Simulation summary

| compound | symmetry | case | theory | remark | result |
|---|---|---|---|---|---|
| reduced-density amorphous InGaZnO$_4$ (ρ = 5.53 g cm⁻³) | - | O atom (bonded to 2 In and 1 Ga; 2.15 Å from the defect) at interstitial H (charge -1; as a hydroxyl; nearest metals In at 2.5 Å, Ga at 2.5 Å, Ga at 2.6 Å, Zn at 2.6 Å and In at 3.1 Å) | HSE06 on r2SCAN geometries | such values missed their lab check; a learned potential made the glass; metals trap two of the electrons, and in HSE06 such forms are almost never as stable as charge +1; includes a lasting rearrangement of the glass | quadrupole coupling C_Q of ¹⁷O 5.61 MHz |
| otherwise H-terminated Si(110) | - | reaction Ge2H5* → GeH* + GeH4(g) (elimination from an adsorbed fragment; the group's GeH3 leaves with one of its own H atoms) at two bonded surface atoms (Si-Ge2H5 and Si-H), in-plane supercell area 1.25 nm² | ωB97M-V//r2SCAN+rVV10 with a CCSD(T) cluster correction | not checked against measurements | reaction energy (to the separated products) 1.83 eV; reaction energy (to the adsorbed products, before desorption) 1.45 eV; desorption energy of the gaseous product 0.39 eV |
| dissociation of adsorbed AlH$_3$Cl into adsorbed AlH$_2$Cl and an adsorbed H atom on Al-terminated γ-TiAl(110) | - | - | harmonic transition-state theory on r2SCAN+rVV10//rev-vdW-DF2 | the same calculation in rev-vdW-DF2 missed its lab check on barriers; a bond is so stretched that an adsorbate may be little more than its pieces; the slab's lower magnetic state isn't used | log10 of the forward rate constant in s⁻¹ (200 °C) 12.3; log10 of the forward rate constant in s⁻¹ (300 °C) 12.4; log10 of the forward rate constant in s⁻¹ (400 °C) 12.5; log10 of the backward rate constant in s⁻¹ (300 °C, per site at unit coverages) 9.8 |
| CH$_3$NCCH$_2$* on Si-terminated NiSi$_2$(111) | - | - | detailed balance with unit sticking on RPBE//rev-vdW-DF2 | the same calculation in rev-vdW-DF2 missed its lab check on binding energies | log10 of the desorption rate constant in s⁻¹ (200 °C) 7.9; log10 of the desorption rate constant in s⁻¹ (300 °C) 9.8; log10 of the desorption rate constant in s⁻¹ (400 °C) 11.1 |
| TiN | Fm-3m | step along [011] on the (100) surface, unreconstructed, one layer high, from the vicinal (3 -1 1) surface with terraces 4.5 Å wide, second lowest-energy edge termination in PBEsol at midway chemical potentials, whose least coordinated atom is Ti with 3 neighbours, with 0.5 fewer N atoms per period than the crystal and its terraces would have, for the N atom with 5 neighbours within 2.53 Å | GGA-PBEsol | - | outward displacement from the bulk site (normal to the vicinal surface) 0.08 Å; mean change in its bond lengths from the bulk -1.7 % |
| Mo in place of one Al atom 2.1 Å below the Al/Ni-terminated NiAl(110) surface | - | - | rev-vdW-DF2 | - | height of Mo above the clean surface's top atoms -2.05 Å; displacement of Mo from the lattice site 0.08 Å; distance from Mo to the nearest Ni 2.41 Å; distance from Mo to the nearest Al 2.89 Å; Bader charge of Mo 0.41 e; largest displacement of a host atom 0.07 Å |
| reaction Ru(EtCp)2* + H* → Ru(EtCp)* + EtCpH* on Ru(0001) | - | EtCpH: 1-ethylcyclopentadiene | harmonic transition-state theory on optB88-vdW//rev-vdW-DF2 | the same calculation in rev-vdW-DF2 missed its lab check on barriers; the path may rise further; only an estimate, as no saddle converged | log10 of the forward rate constant in s⁻¹ (200 °C, per site at unit coverages) -2.7; log10 of the forward rate constant in s⁻¹ (300 °C, per site at unit coverages) 0.0; log10 of the forward rate constant in s⁻¹ (400 °C, per site at unit coverages) 1.9; log10 of the backward rate constant in s⁻¹ (300 °C, per site at unit coverages) -13.3 |
| C40 tantalum digermanide | - | geometry optimized at the r²SCAN level | r2SCAN + Boltzmann transport with a constant mean free path | not checked against measurements | transverse orbital magnetoresistance Δρ/ρ (averaged over three axes, with field times mean free path at 100 T nm) 1.4 %; transverse orbital magnetoresistance Δρ/ρ (averaged over three axes, with field times mean free path at 1000 T nm) 41 %; longitudinal orbital magnetoresistance Δρ/ρ (averaged over three axes, with field times mean free path at 100 T nm) 0.61 %; longitudinal orbital magnetoresistance Δρ/ρ (averaged over three axes, with field times mean free path at 1000 T nm) 16 % |
| uncovered (110) face of molybdenum | - | surface Mo atom (bonded to 10 Mo, and to O of the adsorbate; 0.1 Å above the adsorbate-free surface's top heavy atom; one of 2 alike) beside intact adsorbed EtOH, areal coverage of 0.89 per square nanometer | RPBE ΔSCF on r2SCAN+rVV10 geometries | - | core-level Mo 3d5/2 binding energy (from the Fermi level, calibrated to one measured line) 227.78 eV; core-level Mo 3d5/2 binding-energy shift (relative to the substrate's own line) -0.12 eV |
| wurtzite AlN with Mg on 4.17% of the cation sites and Ta on 2.08% of the cation sites | - | stress-free, one quasi-random Al45Mg2TaN48 cell | r²SCAN | - | static permittivity perpendicular to c (at fixed strain) 7.99; static permittivity along c (at fixed strain) 9.61 |
| gaseous AlHEt2 | - | name: diethylhydridoaluminium | binary-encounter-Bethe (BEB) theory on Hartree-Fock orbitals with an ωB97M-V threshold | not checked against measurements | peak total electron-impact ionization cross section 14.9 Å²; electron energy at the peak of the ionization cross section 69 eV |
| (101) surface of α-cristobalite SiO$_2$ with 4.9 Q³ silanols/nm² | - | gain peak (mostly the O-H stretch of weakly hydrogen-bonded OH bonded to Si; the higher in wavenumber of 2 such) in the infrared difference spectrum (after less before, reacting groups only, field normal to the surface, 20 cm-1 line width) of the step Hf-O-H* + HfCl4 → Hf-O-HfCl3* + HCl (earlier: HfCl4 binds at O-H and loses Cl as HCl, then H2O replaces the grafted group's Cl with OH, releasing HCl (three times)), 1.6 nm² per periodic cell | r2SCAN+rVV10 | not checked against measurements; the product may have lower forms | infrared intensity gained (per cell, as that of one line of the same height) 140 km/mol |
| amorphous In-Ga-Zn oxide (In:Ga:Zn = 5:1:3) | - | Zn atom (bonded to 4 O at 1.95 to 2.00 Å), defect-free, quenched sample 1 | LAK on r2SCAN geometries | such values missed their lab check; a learned potential made the glass | quadrupole coupling C_Q of ⁶⁷Zn 16.7 MHz |
| CaCdSn | P-62m | r2SCAN structure | PBEsol + Boltzmann transport with a constant mean free path | not checked against measurements | transverse orbital magnetoresistance Δρ/ρ (averaged over three axes, with field times mean free path at 100 T nm) 2.3 %; transverse orbital magnetoresistance Δρ/ρ (averaged over three axes, with field times mean free path at 1000 T nm) 98 %; longitudinal orbital magnetoresistance Δρ/ρ (averaged over three axes, with field times mean free path at 100 T nm) 0.74 %; longitudinal orbital magnetoresistance Δρ/ρ (averaged over three axes, with field times mean free path at 1000 T nm) 15 % |
| bare monoclinic HfO2(001) | - | C atom (in C2H6Al; bonded to 3 H and Al) of reacted AlMe3 (split into C2H6Al (on Hf and O) and CH3 (on Hf)), coverage 0.95 per nm² | HSE06 ΔSCF on r2SCAN+rVV10 geometries | its lab check passed, but had no case like this; the surface is metastable, as it has a lower form; other products may be lower | core-level C 1s binding energy (from the vacuum level of the adsorbate-free surface, calibrated to one measured line) 288.98 eV |
| Si-terminated tetragonal WSi$_2$(112) surface with one Si atom at 4.4 Å depth replaced by Pt | - | - | rev-vdW-DF2 | - | height of Pt above the clean surface's top atoms -4.29 Å; displacement of Pt from the lattice site 0.16 Å; distance from Pt to the nearest Si 2.52 Å; distance from Pt to the nearest W 2.65 Å; Bader charge of Pt -1.12 e; largest displacement of a host atom 0.35 Å |
| amorphous SiOCN with 11% H (modelled as Si40O40N18C10H14) | - | one Kr atom, at one cell's bottleneck, in a ring of 9 Si, 2 C, 4 N and 3 O atoms, centred 1.82 Å from the nearest atom of the undisturbed glass, closest contact Kr to H 2.44 Å | r2SCAN+rVV10 | not checked against measurements; the glass is a bond-switching model | barrier to permeation (highest point of the easiest path through the glass, relative to the free gas) 1.72 eV; barrier to diffusion (highest point of the easiest path through the glass, relative to the lowest site) 2.07 eV; zero-point correction to the barrier to permeation 0.02 eV |
| Ni$_2$In$_3$ | P$\bar{3}$m1 | - | PBEsol + Boltzmann transport | the same calculation in r2SCAN missed its lab check | phonon-limited resistivity at 295 K (along a) 6.39 μΩ cm; phonon-limited resistivity at 295 K (along c) 9.33 μΩ cm; phonon-limited resistivity at 295 K (averaged over directions) 7.14 μΩ cm |
| substitutional Y_Hf defect at the (110) 180° domain wall of Pca2_1 HfO$_2$ | - | with the tetragonal pattern reversed and the polar layers in register, charge -1, defect at (0, 0, 0) of the non-polar parent's cell, one defect per 73 Å² of wall, wall moving with oxygen crossing the cation plane | r2SCAN on r2SCAN+rVV10 geometries | not checked against measurements; depends on the cell's width; uncorrected for its images' field, which can attract the wall | highest overall climb for the wall to pass the defect (easier direction) 0.357 eV; highest overall climb for the wall to pass the defect (harder direction) 0.407 eV |
| gas-phase dissociative ionization e⁻ + EtCp → C7H8⁺ (SMILES CCC1=CC=C[C]1) + H + 2 e⁻ | - | parent molecule: ethylcyclopentadienyl radical | CCSD(T)//ωB97X-D3(BJ) | not checked against measurements; a ground state's spin is unsure | thermochemical threshold energy at 0 K 13.00 eV |
| β-silicon nitride | P6$_3$/m | Pt$_\text{Si}$, μ$_{tot}$(q = -3) = 1 μB, μ$_{tot}$(q = -4) = 0 μB | HSE | an unsure charge correction; such barriers missed their lab check, and real ones can be far lower | classical capture barrier from the configuration-coordinate curves (electron capture at charge -3) 0.03 eV; Marcus capture barrier (electron capture at charge -3) 0.02 eV; Marcus capture barrier (hole capture at charge -4) 2.28 eV |
| H_i in a-In-Ga-O (In:Ga = 2:1) | - | net charge +1, hydroxide with In–O = 2.22 and 2.43 Å, Ga–O = 2.22 Å, shortest noncovalent H···O distance 2.42 Å | r²SCAN | a learned potential made the glass; this method's wavenumbers just missed their lab check | harmonic O-H stretch wavenumber 3664 cm-1; O-H bond length 0.971 Å; Bader charge of H 0.57 e |
| Sn substitutional at the Se site of freestanding single-layer 2H-WSe$_2$ | - | - | dielectric-dependent range-separated hybrid r2SCAN | a charge is only barely stable; such values missed their lab check | transition level above valence band (-1/-2) 2.49 eV; transition level below conduction band (-1/-2) 0.09 eV; transition level relative to the vacuum level (-1/-2) -3.28 eV |
| an O vacancy near the interface of amorphous HfO2 on monolayer MoS2 | - | 5.2 Å into the amorphous HfO2 from interface 1, at a site bonded to 4 Hf | HISS | one site in one model; one charge is only metastable; the same calculation in HSE06 missed its lab check | transition level above valence band of monolayer MoS2 (+1/0) 2.79 eV |
| gaseous FeCpH(CO)2 | - | name: dicarbonyl(cyclopentadienyl)hydridoiron | binary-encounter-Bethe (BEB) theory on Hartree-Fock orbitals with an ωB97M-V threshold | not checked against measurements; Hartree-Fock's electronic state may differ from DFT's | total electron-impact ionization cross section at 8 eV 0.0527 Å²; total electron-impact ionization cross section at 10 eV 0.852 Å²; total electron-impact ionization cross section at 12 eV 1.72 Å²; total electron-impact ionization cross section at 15 eV 3.07 Å²; total electron-impact ionization cross section at 20 eV 6.19 Å²; total electron-impact ionization cross section at 30 eV 11.9 Å² |
| atomic F adsorbed on bare NiSi(010), in the setting Pnma, whose b is the shortest axis | - | surface concentration 0.89E14 cm-2 | rev-vdW-DF2 | may include a relaxation of the slab itself; the thin slab distorts; the surface is metastable, as it has a lower form | shortest bond from adsorbate F to surface Si 1.63 Å |
| B2 TiRh | Pm-3m | - | GGA-PBEsol | not checked against measurements; the lattice has imaginary phonons at 295 K in one or more functionals | ballistic conductance per area (across the (001) plane) 1.42 ×10¹⁵ S/m²; ballistic conductance per area (across the (110) plane) 1.43 ×10¹⁵ S/m²; ballistic conductance per area (across the (111) plane) 1.44 ×10¹⁵ S/m²; ballistic conductance per area (mean over all planes) 1.43 ×10¹⁵ S/m² |
| a-Al$_2$O$_3$ surface covered with fluorine at 7.2 atoms/nm² | - | reaction F* + MoOCl4 → MoOFCl4* (bound by one of its O in the place of that F), in-plane cell area 1.11 nm² | rev-vdW-DF2//r2SCAN+rVV10 | not checked against measurements; one patch of a glass that a learned potential made; the slab has a lower form | reaction energy (from the separated reactants to the adsorbed products) -0.52 eV |
| the gas-phase reaction W(OMe)6 → WH(OMe)5 + HCHO | - | - | transition-state theory on r2SCAN-D4//PBE0-D3(BJ) | not checked against measurements | log10 of the high-pressure rate constant in s⁻¹ (200 °C) -12.2; log10 of the high-pressure rate constant in s⁻¹ (300 °C) -7.7; log10 of the high-pressure rate constant in s⁻¹ (400 °C) -4.6 |
| an adlayer of NH2 on Si-terminated IrSi(011) (axes b < a < c) | - | 1.57 nm² cell | rev-vdW-DF2 | the surface itself rearranges | work function (7.6 per nm²) 3.37 eV; mean Bader charge per adsorbate (7.6 per nm²) -0.66 e; work function (10.2 per nm²) 2.88 eV; mean Bader charge per adsorbate (10.2 per nm²) -0.66 e; work function (12.7 per nm²) 2.66 eV; mean Bader charge per adsorbate (12.7 per nm²) -0.68 e |
| slab model of the orthorhombic Pca21 ZrO$_2$ (011) surface (free-standing, 8 cation layers) | - | c as the polar axis, 2 O removed from each side per 38 Å² cell, 2 F added for every O removed | r2SCAN+rVV10 | not checked against measurements; includes the effect of the field from its faces' net charge; it may have no barrier to the lower form; only metastable | excess stress per face along the cell's 5.27 Å edge (positive if tensile) -1.23 N/m; excess stress per face perpendicular to the cell's 5.27 Å edge (positive if tensile) -1.79 N/m; magnitude of the shear excess stress per face along the cell's 5.27 Å edge 0.06 N/m |
| the reaction HCOOH* → CHOH* + O* on Rh(111) precovered with 9.9 CO per nm² | - | 1.01 nm² cell | harmonic transition-state theory on RPBE//rev-vdW-DF2 | the barrier may be too high, as the path starts above the reactants' lowest state; the reactant is unbound in this method, so this means little | log10 of the forward rate constant in s⁻¹ (200 °C) -13.2; log10 of the forward rate constant in s⁻¹ (300 °C) -8.8; log10 of the forward rate constant in s⁻¹ (400 °C) -5.8 |